First-principles data

Formula & Space group & System & Method & Remark & ¹⁸³W hyperfine tensor principal value of smallest magnitude [MHz] & ¹⁸³W A-tensor principal component with the second-largest absolute value [MHz] & Largest-magnitude principal value of the ¹⁸³W hyperfine tensor [MHz] \\
\hline
hafnium zirconate (HfZrO4) & Pc, no. 7 & strontium–tungsten defect pair (Sr_Hf–W_Hf), polar orthorhombic phase, Hf and Zr in alternate (001) planes, charge +1, spin 1/2, about C1 symmetry, nucleus: W with 7 O at 1.77 to 2.30 Å, part of the defect, 3.77 Å from the atom with the most spin & HSE06 & transition-metal guests' couplings missed their lab check; this charge is never the stable one; the PAW potential made test molecules' isotropic parts too large; the isotropic part lacks core polarization; in a test radical the isotropic part was over 25% off the all-electron value & -0.03 & -0.13 & -0.14 \\
monoclinic hafnium dioxide & P21/c, no. 14 & strontium–tungsten defect pair (Sr_Hf–W_Hf), charge -1, spin 1/2, about C1 symmetry, nucleus: W with 7 O at 1.88 to 2.23 Å, part of the defect and with the most spin & HSE06 & transition-metal guests' couplings missed their lab check; much of the isotropic part may be the PAW potential's error; the PAW potential made test molecules' isotropic parts too large; the orbital term is left out, and may be large; the isotropic part lacks core polarization; in a test radical the isotropic part was over 25% off the all-electron value & -119 & -172 & -242 \\